Simulation summary

SrOs2O6 [#162]
functional: r²SCAN
E_f: -1.67 eV atom⁻¹

Ga3O3(PO4) [R3m]
functional: r²SCAN
E_f: -2.21 eV atom⁻¹

BaGe [Cmcm]
functional: r²SCAN
E_f: -0.72 eV atom⁻¹

ZnCN2 [#119]
functional: rev-vdW-DF2
E_f: -0.10 eV atom⁻¹

LiFe3PdP12 [#148]
functional: r²SCAN
E_f: -0.41 eV atom⁻¹

NaCaPdH6 [F-43m]
functional: r²SCAN
E_f: -0.35 eV atom⁻¹

SrPdH2 [#123]
functional: r²SCAN
E_f: -0.58 eV atom⁻¹

Ra2IrH4 [#139]
functional: GGA-PBEsol
E_f: -0.50 eV atom⁻¹

(C4H5O2N3)(NH3) [#1]
functional: HSE06+D3
E_f: -0.42 eV atom⁻¹

Li2MgH4 [#55]
functional: r²SCAN
E_f: -0.36 eV atom⁻¹

Rb2LiAlF6 [#123]
functional: r²SCAN
E_f: -3.44 eV atom⁻¹

Ba2RhH6 [Fm-3m]
functional: r²SCAN
E_f: -0.65 eV atom⁻¹

Tl3Sb [#167]
functional: r²SCAN
E_f: -0.01 eV atom⁻¹

LaHgAlSe4 [Ama2]
functional: r²SCAN
E_f: -1.27 eV atom⁻¹

MgInSn4 [#47]
functional: r²SCAN
E_f: 0.10 eV atom⁻¹

Tl3VO4 [#44]
functional: r²SCAN
E_f: -1.68 eV atom⁻¹

K2MgSnI6 [#149]
functional: r²SCAN+rVV10
E_f: -1.15 eV atom⁻¹

beta-SeO2 [#26]
functional: optB86b-vdW
E_f: -0.76 eV atom⁻¹
observed: SeO2 (P42/mbc): formation enthalpy -229 kJ/mol (298 K)

Na2BaAg2Se3 [#115]
functional: r²SCAN+rVV10
E_f: -1.06 eV atom⁻¹

Li3Ba4Ge3As2 [#25]
functional: r²SCAN
E_f: -0.86 eV atom⁻¹

CsRbS [#129]
functional: GGA-PBEsol
E_f: -1.02 eV atom⁻¹

Ca2MgPt2 [Immm]
functional: r²SCAN
E_f: -0.94 eV atom⁻¹

Ca4BiSbO [I4mm]
functional: r²SCAN
E_f: -1.80 eV atom⁻¹

HgGa2Se2 [#187]
functional: r²SCAN+rVV10
E_f: -0.50 eV atom⁻¹